AuBa2As (R-3m) by PBEsol -> arithmetic mean of the Voigt and Reuss shear moduli 13.65 GPa, E_VRH 35.23 GPa, E − E(Fm-3m) 91.27 meV atom⁻¹, Poisson's ratio from the Hill-averaged bulk and shear moduli 0.291, polycrystalline longitudinal elastic wave velocity v_l 2.709 km s⁻¹
TiCa2O4 (Pbam) by rigid-ion Morse (force field) -> arithmetic mean of the Voigt and Reuss shear moduli 70.79 GPa, E_VRH 181.8 GPa, Poisson's ratio from the Hill-averaged bulk and shear moduli 0.284, polycrystalline longitudinal elastic wave velocity v_l 8.016 km s⁻¹, isotropic aggregate V_S 4.405 km s⁻¹, Debye temperature (elastic) 630.1 K
MgZnCd2Te4 (Cm) by PET-MAD-S 1.6+D3(BJ) (machine-learned potential) -> arithmetic mean of the Voigt and Reuss shear moduli 15.16 GPa, E_VRH 40.52 GPa, highest phonon frequency at q = 0 for the cell used in the calculation 271.4 1/cm, mixing enthalpy with respect to Cm MgCdTe2 and Cm ZnCdTe2 3.739 meV atom⁻¹, Poisson's ratio from the Hill-averaged bulk and shear moduli 0.337, polycrystalline longitudinal elastic wave velocity v_l 3.410 km s⁻¹
ScMgTlCl6 (P312) by PET-OMat-S (machine-learned potential) -> arithmetic mean of the Voigt and Reuss shear moduli 7.64 GPa, E_VRH 20.09 GPa, second-order elastic constant C11 39.27 GPa, second-order elastic constant C12 17.12 GPa, second-order elastic constant C13 12.00 GPa, second-order elastic constant C33 17.86 GPa